DFT results

We ran DD-PBE0 on r2SCAN geometries on interstitially incorporated Pt in amorphous InGaZnO$_4$ (charge state +3, E$_F$ at midgap, averaged over the lowest-energy site of each cell) (remark: not checked against measurements; a learned potential made the glass) and found that its insertion energy relative to an isolated Pt atom is -4.75 eV.

When Re$_\text{Zr}$ in zirconium carbide ZrC [Fm$\bar{3}$m] (chemical potentials bounded by the elemental phases or spontaneous vacancy formation, competing compounds not considered) is calculated with PBEsol on r2SCAN geometries (remark: not checked against measurements), the Re impurity formation energy in the Zr-rich limit, referenced to bulk Re is 2.04 eV and the Re impurity formation energy in the C-rich limit, referenced to bulk Re is 1.07 eV.

We ran PBEsol on r2SCAN geometries on interstitially incorporated Ir in amorphous Ga$_2$O$_3$ (charge state -1, E$_F$ at midgap, averaged over the lowest-energy site of each cell) (remark: not checked against measurements; a learned potential made the glass; charge or spin leaves the guest in some cells; this method may prefer other sites) and found that its insertion energy relative to bulk Ir is 3.83 eV and its insertion energy relative to an isolated Ir atom is -4.55 eV.

We ran optB86b-vdW on r2SCAN geometries on Re on Ta's site in Ta4N3 [I4/mmm] (vacancy-ordered rock-salt structure, the lowest of the inequivalent sites) (remark: not checked against measurements) and found that its defect formation energy of dissolved Re, chemical potentials fixed by bulk Re and bulk Ta is 2.20 eV.

We ran RPBE on r2SCAN geometries on interstitially incorporated Ag in amorphous Zr$_{41}$Si$_{11}$N$_{48}$ (largest-void insertion with ionic relaxation, mean of the per-site values) (remark: not checked against measurements; a learned potential made the glass) and found that its insertion energy relative to bulk Ag is 1.25 eV.

When an extra Mo atom in amorphous Ta3N5 (charge +5, Fermi level at mid-gap, mean over cells' lowest sites) is calculated with r²SCAN (remark: not checked against measurements; a learned potential made the glass), the insertion energy relative to bulk Mo is -2.46 eV and the insertion energy relative to an isolated Mo atom is -8.07 eV.

We ran r²SCAN on C at a vacancy trap on the Ti sublattice of titanium nitride TiN [Fm$\bar{3}$m] (C with 1 N neighbours, host N displaced off lattice sites, vacancy formation included, C from CH$_4$ releasing H$_2$, removed Ti referenced to the pure element) (remark: not checked against measurements) and found that its E$_{sol}$ (no ZPE) is 8.82 eV and its E$_{sol}$ (with ZPE) is 8.31 eV.

When a vanadium dopant on a Ta site in tantalum carbide Ta$_2$C [P$\bar{3}$m1] is calculated with PBEsol on r2SCAN geometries (remark: not checked against measurements), the defect formation energy of dissolved V, chemical potentials fixed by bulk V and bulk Ta is 0.51 eV.

We ran r2SCAN+rVV10 on r2SCAN geometries on an extra W atom in organosilicate low-k glass (SiCOH) with one methyl group bonded to each Si (charge state +1, E$_F$ at midgap, averaged over the lowest-energy site of each cell) (remark: not checked against measurements; the glass is a bond-switching model) and found that its insertion energy relative to bulk W is 5.52 eV and its insertion energy relative to an isolated W atom is -2.83 eV.

When In$_\text{Nb}$ in niobium nitride Nb$_2$N [P$\bar{3}$1m] is calculated with PBEsol on r2SCAN geometries (remark: not checked against measurements), the defect formation energy of dissolved In, chemical potentials fixed by bulk In and bulk Nb is 2.99 eV.

When Mn$_\text{Rh}$ in intermetallic RhAl [Pm$\bar{3}$m] (chemical potentials bounded by the elemental phases or spontaneous vacancy formation, competing compounds not considered) is calculated with optB86b-vdW on r2SCAN geometries (remark: not checked against measurements), the Mn impurity formation energy in the Rh-rich limit, referenced to bulk Mn is 1.35 eV and the Mn impurity formation energy in the Al-rich limit, referenced to bulk Mn is -0.39 eV.

When Na$_\text{Hf}$ in hafnium carbide HfC [Fm$\bar{3}$m] is calculated with RPBE on r2SCAN geometries (remark: not checked against measurements), the defect formation energy of dissolved Na, chemical potentials fixed by bulk Na and bulk Hf is 7.07 eV.

When Mo on Ti's site in TiSi2 [Cmcm] (rich limits set by the pure elements or spontaneous vacancies, ignoring other compounds) is calculated with r²SCAN (remark: not checked against measurements), the Mo impurity formation energy in the Ti-rich limit, referenced to bulk Mo is 1.08 eV and the Mo impurity formation energy in the Si-rich limit, referenced to bulk Mo is -0.33 eV.

When Re$_\text{Al}$ in intermetallic Mo$_3$Al [Pm$\bar{3}$n] is calculated with RPBE on r2SCAN geometries (remark: not checked against measurements), the defect formation energy of dissolved Re, chemical potentials fixed by bulk Re and bulk Al is 1.48 eV.

When interstitial Cr in Mo2C [Pbcn] is calculated with RPBE on r2SCAN geometries (remark: not checked against measurements), the heat of solution of Cr from bulk chromium is 4.23 eV.

We ran PBEsol on r2SCAN geometries on Sb$_\text{i}$ in zirconium nitride ZrN [Fm$\bar{3}$m] (remark: not checked against measurements; it pushes an atom of N off its site) and found that its heat of solution of Sb from bulk antimony is 12.24 eV.

We ran r2SCAN+rVV10 on r2SCAN geometries on interstitially incorporated Mo in amorphous TeO$_2$ (charge state +4, E$_F$ at midgap, averaged over the lowest-energy site of each cell) (remark: not checked against measurements; a learned potential made the glass) and found that its insertion energy relative to bulk Mo is -1.03 eV and its insertion energy relative to an isolated Mo atom is -7.02 eV.

We ran r2SCAN+rVV10 on r2SCAN geometries on one Co atom inserted into an a-C:H network containing 36% hydrogen (for q = 0, averaged over cells with only the lowest-energy site of each counted) (remark: not checked against measurements; the glass is a bond-switching model; charge or spin leaves the guest in some cells; the glass settled further in some cells) and found that its insertion energy relative to bulk Co is 1.46 eV and its insertion energy relative to an isolated Co atom is -3.43 eV.

We ran r2SCAN on r2SCAN+rVV10 geometries on one He atom in TiSi$_2$O$_6$ in the amorphous state (energetically preferred site in one glass model, centered 3.04 Å from the nearest atom of the unperturbed network, closest approach He–O at 3.03 Å) (remark: not checked against measurements; a learned potential made the glass) and found that its incorporation energy relative to the isolated gas species (negative if bound) is 0.00 eV.

We ran optB86b-vdW on r2SCAN geometries on Au$_\text{Si}$ in titanium silicide TiSi [Pnma] (chemical potentials bounded by the elemental phases or spontaneous vacancy formation, competing compounds not considered) (remark: not checked against measurements) and found that its Au impurity formation energy in the Ti-rich limit, referenced to bulk Au is -0.05 eV and its Au impurity formation energy in the Si-rich limit, referenced to bulk Au is 1.50 eV.

We ran optB86b-vdW on r2SCAN geometries on interstitial Cd in Nb4N3 [I4/mmm] (remark: not checked against measurements) and found that its heat of solution of Cd from bulk cadmium is 6.70 eV.

When Re on Ta's site in TaN [P-6m2] (rich limits set by the pure elements or spontaneous vacancies, ignoring other compounds) is calculated with optB86b-vdW on r2SCAN geometries (remark: not checked against measurements), the Re impurity formation energy in the Ta-rich limit, referenced to bulk Re is 3.24 eV and the Re impurity formation energy in the N-rich limit, referenced to bulk Re is 0.57 eV.

When W on Mo's site in Mo3Si [Pm-3n] is calculated with PBEsol on r2SCAN geometries (remark: not checked against measurements), the defect formation energy of dissolved W, chemical potentials fixed by bulk W and bulk Mo is 0.34 eV.

We ran RPBE on r2SCAN geometries on Hf$_\text{Ir}$ in iridium oxide IrO$_2$ [P4$_2$/mnm] (chemical potentials bounded by the elemental phases or spontaneous vacancy formation, competing compounds not considered) (remark: not checked against measurements) and found that its Hf impurity formation energy in the Ir-rich limit, referenced to bulk Hf is -7.06 eV and its Hf impurity formation energy in the O-rich limit, referenced to bulk Hf is -8.88 eV.

When interstitially incorporated Tl in amorphous Al$_2$O$_3$ (for q = 0, averaged over cells with only the lowest-energy site of each counted) is calculated with DD-PBE0 on r2SCAN geometries (remark: not checked against measurements; a learned potential made the glass; charge or spin leaves the guest in some cells; an electronic state is unsure), the insertion energy relative to an isolated Tl atom is 1.09 eV.

When Cr$_\text{i}$ in ruthenium silicide RuSi [Pm$\bar{3}$m] is calculated with r²SCAN (remark: not checked against measurements; it pushes an atom of Si off its site), the heat of solution of Cr from bulk chromium is 6.99 eV.

When Mn$_\text{B}$ in titanium boride TiB$_2$ [P6/mmm] is calculated with RPBE on r2SCAN geometries (remark: not checked against measurements; may not be converged with the cell's size), the defect formation energy of dissolved Mn, chemical potentials fixed by bulk Mn and bulk B is 5.77 eV.

We ran PBEsol on r2SCAN geometries on Zr on Nb's site in NbB2 [P6/mmm] (remark: not checked against measurements) and found that its defect formation energy of dissolved Zr, chemical potentials fixed by bulk Zr and bulk Nb is -0.85 eV.

When Cl trapped at a vacancy of N in MoN [Pnma] (Cl next to 6 Mo and 7 N, including the vacancy's formation, Cl taken from HCl with release of H2, removed N referred to the pure element) is calculated with RPBE on rescaled r2SCAN geometries (remark: not checked against measurements; the defect's cell may have distorted, which slightly raises its energy), the E$_{sol}$ (no ZPE) is 4.72 eV and the energy of dissolution (r2SCAN ZPVE included) is 4.75 eV.

When interstitially incorporated Ir in amorphous GeSe$_2$ (for q = 0, averaged over cells with only the lowest-energy site of each counted) is calculated with r2SCAN+rVV10 on r2SCAN geometries (remark: not checked against measurements; a learned potential made the glass; the guest binds to a flaw of the glass in some cells), the insertion energy relative to bulk Ir is -0.43 eV and the insertion energy relative to an isolated Ir atom is -8.01 eV.

When Pt$_\text{Au}$ in intermetallic AuAl$_2$ [Fm$\bar{3}$m] is calculated with optB86b-vdW on r2SCAN geometries (remark: not checked against measurements), the defect formation energy of dissolved Pt, chemical potentials fixed by bulk Pt and bulk Au is -1.50 eV.

When interstitially incorporated Pt in amorphous Si$_3$N$_4$ (charge state +1, E$_F$ at midgap, averaged over the lowest-energy site of each cell) is calculated with PBEsol on r2SCAN geometries (remark: not checked against measurements; a learned potential made the glass; the guest binds to a flaw of the glass in some cells), the insertion energy relative to bulk Pt is 2.41 eV and the insertion energy relative to an isolated Pt atom is -4.01 eV.